[r2SCAN+rVV10] Cs2PbNpS4 (P2/m): m* of holes at 2° from the a-axis = 0.47 m₀, hole mass along the b-axis = 1.1 m₀, effective mass of holes at 2° to the ab-plane normal = 2.2 m₀
[r²SCAN] CaCdF4 (P4/mmm): hole effective mass in the ab plane = 1.6 m₀, hole mass parallel to the c-axis = 8.8 m₀